Simulation summary

Formula & Case & Functional & Result \\
\hline
two-atom system of uncharged Fe and Au in free space & spin-polarized (unrestricted), lowest state found & scalar-relativistic r2SCAN & total spin squared ⟨S²⟩ at an interatomic distance of 1.4 Å 3.76; total spin squared ⟨S²⟩ at an interatomic distance of 1.5 Å 8.77; total spin squared ⟨S²⟩ at an interatomic distance of 1.6 Å 8.77; total spin squared ⟨S²⟩ at an interatomic distance of 1.8 Å 8.78; total spin squared ⟨S²⟩ at an interatomic distance of 2 Å 8.77; total spin squared ⟨S²⟩ at an interatomic distance of 2.2 Å 8.77 \\
two-atom system of uncharged Hf and Os in free space & spin-polarized (unrestricted), lowest state found & scalar-relativistic r2SCAN & total spin squared ⟨S²⟩ at an interatomic distance of 0.45 Å 0.00; total spin squared ⟨S²⟩ at an interatomic distance of 0.5 Å 2.01; total spin squared ⟨S²⟩ at an interatomic distance of 0.6 Å 2.00; total spin squared ⟨S²⟩ at an interatomic distance of 0.7 Å 2.00; total spin squared ⟨S²⟩ at an interatomic distance of 0.8 Å 2.00; total spin squared ⟨S²⟩ at an interatomic distance of 0.9 Å 0.54 \\
two-atom system of uncharged B and Cu in free space & spin-polarized (unrestricted), lowest state found & scalar-relativistic r2SCAN & total spin squared ⟨S²⟩ at an interatomic distance of 0.1 Å 2.01; total spin squared ⟨S²⟩ at an interatomic distance of 0.125 Å 2.02; total spin squared ⟨S²⟩ at an interatomic distance of 0.15 Å 2.02; total spin squared ⟨S²⟩ at an interatomic distance of 0.2 Å 2.03; total spin squared ⟨S²⟩ at an interatomic distance of 0.25 Å 2.03; total spin squared ⟨S²⟩ at an interatomic distance of 0.3 Å 2.03 \\
two-atom system of uncharged H and Xe in free space & spin-polarized (unrestricted), lowest state found & scalar-relativistic r2SCAN & total spin squared ⟨S²⟩ at an interatomic distance of 2 Å 0.75; total spin squared ⟨S²⟩ at an interatomic distance of 2.2 Å 0.75; total spin squared ⟨S²⟩ at an interatomic distance of 2.4 Å 0.75; total spin squared ⟨S²⟩ at an interatomic distance of 2.6 Å 0.75; total spin squared ⟨S²⟩ at an interatomic distance of 2.8 Å 0.75 \\
two-atom system of uncharged O and Au in free space & spin-polarized (unrestricted), lowest state found & scalar-relativistic r2SCAN & total spin squared ⟨S²⟩ at an interatomic distance of 1.1 Å 0.76; total spin squared ⟨S²⟩ at an interatomic distance of 1.2 Å 0.76; total spin squared ⟨S²⟩ at an interatomic distance of 1.3 Å 0.76; total spin squared ⟨S²⟩ at an interatomic distance of 1.4 Å 0.76; total spin squared ⟨S²⟩ at an interatomic distance of 1.5 Å 0.76; total spin squared ⟨S²⟩ at an interatomic distance of 1.6 Å 0.76 \\
an isolated pair of neutral B and S atoms & lowest electronic state found, spin-unrestricted & scalar-relativistic r2SCAN & total spin squared ⟨S²⟩ at an interatomic distance of 0.3 Å 0.75; total spin squared ⟨S²⟩ at an interatomic distance of 0.35 Å 0.75; total spin squared ⟨S²⟩ at an interatomic distance of 0.4 Å 0.75; total spin squared ⟨S²⟩ at an interatomic distance of 0.45 Å 0.75; total spin squared ⟨S²⟩ at an interatomic distance of 0.5 Å 0.75; total spin squared ⟨S²⟩ at an interatomic distance of 0.6 Å 0.75 \\
two-atom system of uncharged Ti and Ga in free space & spin-polarized (unrestricted), lowest state found & scalar-relativistic r2SCAN & total spin squared ⟨S²⟩ at an interatomic distance of 2 Å 8.75; total spin squared ⟨S²⟩ at an interatomic distance of 2.2 Å 8.75 \\
two-atom system of uncharged Si and Ti in free space & spin-polarized (unrestricted), lowest state found & scalar-relativistic r2SCAN & total spin squared ⟨S²⟩ at an interatomic distance of 0.15 Å 2.02; total spin squared ⟨S²⟩ at an interatomic distance of 0.2 Å 2.02; total spin squared ⟨S²⟩ at an interatomic distance of 0.25 Å 2.01; total spin squared ⟨S²⟩ at an interatomic distance of 0.3 Å 2.83; total spin squared ⟨S²⟩ at an interatomic distance of 0.35 Å 2.00; total spin squared ⟨S²⟩ at an interatomic distance of 0.4 Å 2.01 \\
an isolated pair of neutral V and Zr atoms & lowest electronic state found, spin-unrestricted & scalar-relativistic r2SCAN & total spin squared ⟨S²⟩ at an interatomic distance of 1.2 Å 0.75; total spin squared ⟨S²⟩ at an interatomic distance of 1.3 Å 0.75; total spin squared ⟨S²⟩ at an interatomic distance of 1.4 Å 0.75; total spin squared ⟨S²⟩ at an interatomic distance of 1.5 Å 1.49; total spin squared ⟨S²⟩ at an interatomic distance of 1.6 Å 1.76; total spin squared ⟨S²⟩ at an interatomic distance of 1.8 Å 3.78 \\
two-atom system of uncharged S and Pt in free space & spin-polarized (unrestricted), lowest state found & scalar-relativistic r2SCAN & total spin squared ⟨S²⟩ at an interatomic distance of 0.7 Å 0.00; total spin squared ⟨S²⟩ at an interatomic distance of 0.8 Å 0.00; total spin squared ⟨S²⟩ at an interatomic distance of 0.9 Å 2.01; total spin squared ⟨S²⟩ at an interatomic distance of 1 Å 2.01; total spin squared ⟨S²⟩ at an interatomic distance of 1.1 Å 2.01; total spin squared ⟨S²⟩ at an interatomic distance of 1.2 Å 2.01 \\
two-atom system of uncharged Y and Hg in free space & spin-polarized (unrestricted), lowest state found & scalar-relativistic r2SCAN & total spin squared ⟨S²⟩ at an interatomic distance of 0.35 Å 0.75; total spin squared ⟨S²⟩ at an interatomic distance of 0.4 Å 3.76; total spin squared ⟨S²⟩ at an interatomic distance of 0.45 Å 8.76; total spin squared ⟨S²⟩ at an interatomic distance of 0.5 Å 8.75; total spin squared ⟨S²⟩ at an interatomic distance of 0.6 Å 8.75; total spin squared ⟨S²⟩ at an interatomic distance of 0.7 Å 3.76 \\
two-atom system of uncharged Si and In in free space & spin-polarized (unrestricted), lowest state found & scalar-relativistic r2SCAN & total spin squared ⟨S²⟩ at an interatomic distance of 2 Å 3.75; total spin squared ⟨S²⟩ at an interatomic distance of 2.2 Å 3.75 \\
two-atom system of uncharged Be and Lu in free space & spin-polarized (unrestricted), lowest state found & scalar-relativistic r2SCAN & total spin squared ⟨S²⟩ at an interatomic distance of 0.15 Å 8.76; total spin squared ⟨S²⟩ at an interatomic distance of 0.2 Å 8.76; total spin squared ⟨S²⟩ at an interatomic distance of 0.25 Å 8.76; total spin squared ⟨S²⟩ at an interatomic distance of 0.3 Å 8.75; total spin squared ⟨S²⟩ at an interatomic distance of 0.35 Å 3.77; total spin squared ⟨S²⟩ at an interatomic distance of 0.4 Å 0.89 \\
two-atom system of uncharged F and La in free space & spin-polarized (unrestricted), lowest state found & scalar-relativistic r2SCAN & total spin squared ⟨S²⟩ at an interatomic distance of 0.2 Å 0.00; total spin squared ⟨S²⟩ at an interatomic distance of 0.25 Å 0.00; total spin squared ⟨S²⟩ at an interatomic distance of 0.3 Å 0.00; total spin squared ⟨S²⟩ at an interatomic distance of 0.4 Å 2.00; total spin squared ⟨S²⟩ at an interatomic distance of 0.45 Å 6.01; total spin squared ⟨S²⟩ at an interatomic distance of 0.5 Å 6.01 \\
two-atom system of uncharged V and Pd in free space & spin-polarized (unrestricted), lowest state found & scalar-relativistic r2SCAN & total spin squared ⟨S²⟩ at an interatomic distance of 2 Å 3.91 \\
two-atom system of uncharged Li and Lu in free space & spin-polarized (unrestricted), lowest state found & scalar-relativistic r2SCAN & total spin squared ⟨S²⟩ at an interatomic distance of 0.4 Å 2.02; total spin squared ⟨S²⟩ at an interatomic distance of 0.45 Å 2.02; total spin squared ⟨S²⟩ at an interatomic distance of 0.5 Å 2.01; total spin squared ⟨S²⟩ at an interatomic distance of 0.6 Å 2.01; total spin squared ⟨S²⟩ at an interatomic distance of 0.7 Å 2.01; total spin squared ⟨S²⟩ at an interatomic distance of 0.8 Å 2.01 \\
two-atom system of uncharged Tc and Te in free space & spin-polarized (unrestricted), lowest state found & scalar-relativistic r2SCAN & total spin squared ⟨S²⟩ at an interatomic distance of 0.8 Å 0.76; total spin squared ⟨S²⟩ at an interatomic distance of 0.9 Å 3.76; total spin squared ⟨S²⟩ at an interatomic distance of 1 Å 3.76; total spin squared ⟨S²⟩ at an interatomic distance of 1.1 Å 3.76; total spin squared ⟨S²⟩ at an interatomic distance of 1.2 Å 3.76; total spin squared ⟨S²⟩ at an interatomic distance of 1.3 Å 0.75 \\
two-atom system of uncharged C and Cd in free space & spin-polarized (unrestricted), lowest state found & scalar-relativistic r2SCAN & total spin squared ⟨S²⟩ at an interatomic distance of 0.15 Å 2.01; total spin squared ⟨S²⟩ at an interatomic distance of 0.2 Å 2.01; total spin squared ⟨S²⟩ at an interatomic distance of 0.25 Å 2.01; total spin squared ⟨S²⟩ at an interatomic distance of 0.3 Å 2.01; total spin squared ⟨S²⟩ at an interatomic distance of 0.35 Å 2.01; total spin squared ⟨S²⟩ at an interatomic distance of 0.4 Å 2.01 \\
an isolated pair of neutral N and Y atoms & lowest electronic state found, spin-unrestricted & scalar-relativistic r2SCAN & total spin squared ⟨S²⟩ at an interatomic distance of 0.15 Å 2.00; total spin squared ⟨S²⟩ at an interatomic distance of 0.2 Å 2.00; total spin squared ⟨S²⟩ at an interatomic distance of 0.25 Å 6.00; total spin squared ⟨S²⟩ at an interatomic distance of 0.3 Å 2.00; total spin squared ⟨S²⟩ at an interatomic distance of 0.35 Å 2.01; total spin squared ⟨S²⟩ at an interatomic distance of 0.4 Å 2.01 \\
two-atom system of uncharged Sr and Nb in free space & spin-polarized (unrestricted), lowest state found & scalar-relativistic r2SCAN & total spin squared ⟨S²⟩ at an interatomic distance of 1.3 Å 3.76; total spin squared ⟨S²⟩ at an interatomic distance of 1.4 Å 3.76; total spin squared ⟨S²⟩ at an interatomic distance of 1.5 Å 3.77; total spin squared ⟨S²⟩ at an interatomic distance of 1.6 Å 3.77; total spin squared ⟨S²⟩ at an interatomic distance of 1.8 Å 3.80; total spin squared ⟨S²⟩ at an interatomic distance of 2 Å 8.84 \\
two-atom system of uncharged Ca and Pb in free space & spin-polarized (unrestricted), lowest state found & scalar-relativistic r2SCAN & total spin squared ⟨S²⟩ at an interatomic distance of 2.2 Å 2.01; total spin squared ⟨S²⟩ at an interatomic distance of 2.4 Å 2.44; total spin squared ⟨S²⟩ at an interatomic distance of 2.6 Å 2.44 \\
two-atom system of uncharged Sr and Xe in free space & spin-polarized (unrestricted), lowest state found & scalar-relativistic r2SCAN & total spin squared ⟨S²⟩ at an interatomic distance of 0.35 Å 6.01; total spin squared ⟨S²⟩ at an interatomic distance of 0.4 Å 2.01; total spin squared ⟨S²⟩ at an interatomic distance of 0.45 Å 0.00; total spin squared ⟨S²⟩ at an interatomic distance of 0.5 Å 6.01; total spin squared ⟨S²⟩ at an interatomic distance of 0.6 Å 0.00; total spin squared ⟨S²⟩ at an interatomic distance of 0.7 Å 0.00 \\
two-atom system of uncharged Al and Sr in free space & spin-polarized (unrestricted), lowest state found & scalar-relativistic r2SCAN & total spin squared ⟨S²⟩ at an interatomic distance of 0.5 Å 0.76; total spin squared ⟨S²⟩ at an interatomic distance of 0.6 Å 0.75; total spin squared ⟨S²⟩ at an interatomic distance of 0.7 Å 0.75; total spin squared ⟨S²⟩ at an interatomic distance of 0.8 Å 3.77; total spin squared ⟨S²⟩ at an interatomic distance of 0.9 Å 3.79; total spin squared ⟨S²⟩ at an interatomic distance of 1 Å 3.80 \\
an isolated pair of neutral B and Ni atoms & lowest electronic state found, spin-unrestricted & scalar-relativistic r2SCAN & total spin squared ⟨S²⟩ at an interatomic distance of 0.1 Å 3.75; total spin squared ⟨S²⟩ at an interatomic distance of 0.125 Å 3.75; total spin squared ⟨S²⟩ at an interatomic distance of 0.15 Å 3.75; total spin squared ⟨S²⟩ at an interatomic distance of 0.2 Å 3.75; total spin squared ⟨S²⟩ at an interatomic distance of 0.25 Å 3.75; total spin squared ⟨S²⟩ at an interatomic distance of 0.3 Å 3.75 \\
two-atom system of uncharged Sb and Cs in free space & spin-polarized (unrestricted), lowest state found & scalar-relativistic r2SCAN & total spin squared ⟨S²⟩ at an interatomic distance of 1.4 Å 0.00; total spin squared ⟨S²⟩ at an interatomic distance of 1.5 Å 0.00; total spin squared ⟨S²⟩ at an interatomic distance of 1.6 Å 0.00; total spin squared ⟨S²⟩ at an interatomic distance of 1.8 Å 0.00; total spin squared ⟨S²⟩ at an interatomic distance of 2 Å 0.00; total spin squared ⟨S²⟩ at an interatomic distance of 2.2 Å 0.00 \\
two-atom system of uncharged Br and Pb in free space & spin-polarized (unrestricted), lowest state found & scalar-relativistic r2SCAN & total spin squared ⟨S²⟩ at an interatomic distance of 0.35 Å 0.75; total spin squared ⟨S²⟩ at an interatomic distance of 0.4 Å 3.77; total spin squared ⟨S²⟩ at an interatomic distance of 0.45 Å 3.77; total spin squared ⟨S²⟩ at an interatomic distance of 0.5 Å 3.79; total spin squared ⟨S²⟩ at an interatomic distance of 0.6 Å 3.76; total spin squared ⟨S²⟩ at an interatomic distance of 0.7 Å 3.76 \\
two-atom system of uncharged Ni and Au in free space & spin-polarized (unrestricted), lowest state found & scalar-relativistic r2SCAN & total spin squared ⟨S²⟩ at an interatomic distance of 0.8 Å 0.77; total spin squared ⟨S²⟩ at an interatomic distance of 0.9 Å 0.77; total spin squared ⟨S²⟩ at an interatomic distance of 1 Å 0.78; total spin squared ⟨S²⟩ at an interatomic distance of 1.1 Å 0.81; total spin squared ⟨S²⟩ at an interatomic distance of 1.2 Å 0.83; total spin squared ⟨S²⟩ at an interatomic distance of 1.3 Å 0.78 \\
an isolated pair of neutral Y and In atoms & lowest electronic state found, spin-unrestricted & scalar-relativistic r2SCAN & total spin squared ⟨S²⟩ at an interatomic distance of 1.3 Å 2.01; total spin squared ⟨S²⟩ at an interatomic distance of 1.4 Å 2.01; total spin squared ⟨S²⟩ at an interatomic distance of 1.5 Å 0.00; total spin squared ⟨S²⟩ at an interatomic distance of 1.6 Å 0.00; total spin squared ⟨S²⟩ at an interatomic distance of 1.8 Å 2.01; total spin squared ⟨S²⟩ at an interatomic distance of 2 Å 2.02 \\
two-atom system of uncharged Ge and Pd in free space & spin-polarized (unrestricted), lowest state found & scalar-relativistic r2SCAN & total spin squared ⟨S²⟩ at an interatomic distance of 1.3 Å 2.01; total spin squared ⟨S²⟩ at an interatomic distance of 1.4 Å 0.00; total spin squared ⟨S²⟩ at an interatomic distance of 1.5 Å 0.00; total spin squared ⟨S²⟩ at an interatomic distance of 1.6 Å 0.00; total spin squared ⟨S²⟩ at an interatomic distance of 1.8 Å 0.00; total spin squared ⟨S²⟩ at an interatomic distance of 2 Å 0.00 \\
two-atom system of uncharged Ne and W in free space & spin-polarized (unrestricted), lowest state found & scalar-relativistic r2SCAN & total spin squared ⟨S²⟩ at an interatomic distance of 0.25 Å 2.04; total spin squared ⟨S²⟩ at an interatomic distance of 0.3 Å 2.02; total spin squared ⟨S²⟩ at an interatomic distance of 0.35 Å 2.00; total spin squared ⟨S²⟩ at an interatomic distance of 0.4 Å 2.00; total spin squared ⟨S²⟩ at an interatomic distance of 0.45 Å 2.00; total spin squared ⟨S²⟩ at an interatomic distance of 0.5 Å 2.01 \\
two-atom system of uncharged I and Hg in free space & spin-polarized (unrestricted), lowest state found & scalar-relativistic r2SCAN & total spin squared ⟨S²⟩ at an interatomic distance of 0.4 Å 3.76; total spin squared ⟨S²⟩ at an interatomic distance of 0.45 Å 3.76; total spin squared ⟨S²⟩ at an interatomic distance of 0.5 Å 3.76; total spin squared ⟨S²⟩ at an interatomic distance of 0.6 Å 3.76; total spin squared ⟨S²⟩ at an interatomic distance of 0.7 Å 3.76; total spin squared ⟨S²⟩ at an interatomic distance of 0.8 Å 3.76 \\
two-atom system of uncharged Ar and Ru in free space & spin-polarized (unrestricted), lowest state found & scalar-relativistic r2SCAN & total spin squared ⟨S²⟩ at an interatomic distance of 3.25 Å 6.00 \\